{"compound": "Mg2SnGeO6", "space_group": "R3", "system": "+0.5% biaxial strain in the (0001) plane", "method": "DFT-PBE", "mean electron effective mass [electron masses]": 0.30}
{"compound": "CO2", "space_group": "P6222", "system": "at 12 GPa", "method": "AM05", "remark": "doubtful", "mean electron effective mass [electron masses]": 0.79}
{"compound": "BiAgI₄", "space_group": "Imma", "method": "DFT-r2SCAN", "mean electron effective mass [electron masses]": 0.40}
{"compound": "BaB₂ZrO₆", "space_group": "R3̄", "system": "(0001) in-plane biaxial strain of +2%, no out-of-plane cell relaxation", "method": "DFT-PBEsol", "mean electron effective mass [electron masses]": 1.10}
{"compound": "GeSiO₄", "space_group": "Imm2", "method": "DFT-r2SCAN", "mean electron effective mass [electron masses]": 0.59}
{"compound": "AlInO₃", "space_group": "P6₃/mmc", "system": "biaxially strained by +1.5% in the (0001) plane", "method": "DFT-PBEsol", "mean electron effective mass [electron masses]": 0.26}
{"compound": "TiZrHf₂Ba₄O₁₂", "space_group": "I4mm", "system": "under uniaxial strain of -1.5% in the [100] direction", "method": "DFT-PBE", "mean electron effective mass [electron masses]": 0.74}
{"compound": "rhombohedral NbKO₃", "method": "DFT-r2SCAN", "remark": "doubtful", "mean electron effective mass [electron masses]": 0.78}
{"compound": "GaLiS₂", "space_group": "R3̄m", "method": "DFT-PBEsol", "mean electron effective mass [electron masses]": 0.44}
{"compound": "NbTaO₅", "space_group": "Pm", "system": "under uniaxial strain of +1.5% in the [001] direction", "method": "vdW-DF-cx", "remark": "doubtful", "mean electron effective mass [electron masses]": 0.60}
{"compound": "PtHfS₄", "space_group": "P2/m", "system": "under uniaxial strain of +1.5% in the [100] direction", "method": "PBE+D3(BJ)", "mean electron effective mass [electron masses]": 0.43}
{"compound": "argutite (GeO₂)", "system": "under uniaxial strain of +1.6% in the [100] direction", "method": "WC", "mean electron effective mass [electron masses]": 0.20}
{"compound": "AlGa₃N₄", "space_group": "Pm", "system": "under 4 GPa pressure", "method": "DFT-r2SCAN", "mean electron effective mass [electron masses]": 0.23}
{"compound": "Ge₂ZrSiO₆", "space_group": "Pmm2", "system": "in the unit cell of Ge₂ZrTiO₆", "method": "DFT-r2SCAN", "mean electron effective mass [electron masses]": 0.42}
{"compound": "Ti₂ZrPb₃O₉", "space_group": "Pmm2", "method": "DFT-PBEsol", "remark": "doubtful", "mean electron effective mass [electron masses]": 1.07}
{"compound": "MgInAlO4", "space_group": "Imma", "system": "-2.25% biaxial strain in the (001) plane", "method": "DFT-PBEsol", "mean electron effective mass [electron masses]": 0.30}
{"compound": "layered Li2MnO3", "space_group": "C2/m", "method": "WC", "remark": "doubtful", "mean electron effective mass [electron masses]": 3.49}
{"compound": "Sn₃HfO₈", "space_group": "C222", "method": "PBEsol+U", "mean electron effective mass [electron masses]": 0.32}
{"compound": "GaIn₃Se₂S₂", "space_group": "R3m", "system": "(0001) in-plane biaxial strain of -1.5%, no out-of-plane cell relaxation", "method": "DFT (LDA)", "mean electron effective mass [electron masses]": 0.10}
{"compound": "BaSrHf2O6", "space_group": "Cmmm", "method": "AM05", "mean electron effective mass [electron masses]": 0.47}
{"compound": "Ga₂ScBN₄", "space_group": "Pm", "method": "DFT (LDA)", "mean electron effective mass [electron masses]": 0.27}
{"compound": "α-quartz SiO2", "space_group": "P3121", "system": "-1.5% biaxial strain in the (0001) plane", "method": "vdW-DF-cx", "mean electron effective mass [electron masses]": 0.49, "lab value": "SiO2 (amorphous): electron mass = 0.5 m_e (film, tunnelling effective mass, thermally grown thin oxide, Fowler-Nordheim tunnelling)"}
{"compound": "Y₄ScInN₆", "space_group": "P6̄m2", "method": "rVV10", "mean electron effective mass [electron masses]": 0.29}
{"compound": "PbHf₂SiO₈", "space_group": "I4̄m2", "method": "DFT-PBE", "mean electron effective mass [electron masses]": 0.59}